Calculated properties

- CsSrCaO6I (#146): hybrid DFT (HSE06) (remark: doubtful: it includes the strain energy of another functional's geometry) energy of mixing from CsSr2O6I and CsCa2O6I in the R3 structure -11.06 meV/atom